DFT results

compound, symmetry, functional, magnetic moment [μB/atom]
CaKP, P4/nmm, r2SCAN, 0.00